Calculated properties

compound	functional	γ$_{int}$ [J/m2]
Y$_3$Si$_5$–SiGe(001) interface	r2SCAN meta-GGA	0.659
Er3Si5 on AlGaSb2(001)	r2SCAN meta-GGA	0.363